Simulation summary

Mg-Zr-Al compound MgZrAl2 [P4/mmm] | DFT-r2SCAN | Zr 4d orbital occupancy per atom: 3.6 | DOS-weighted average of E − E_F over occupied Zr 4d states: -2.04 eV | Al 3p orbital occupancy per atom: 2.5 | DOS-weighted average of E − E_F over occupied Al 3p states: -3.05 eV